Ga4Al2O9 in P-3c1, evaluated at temperature T = 300 K by r2SCAN → lattice thermal conductivity κL 13 W/m·K, κ_lat without phonon-isotope scattering 13 W/m·K, lattice thermal conductivity including grain-boundary scattering (100 nm grains) 6.9 W/m·K, phonon thermal diffusivity 4.0 mm²/s, isochoric heat capacity per unit volume 3.16 MJ/(m³ K), anharmonic linewidth/frequency (heat-capacity-weighted, %) 1.5
Ti2GeC MAX phase in P63/mmc by r2SCAN → formation enthalpy -0.89 eV/atom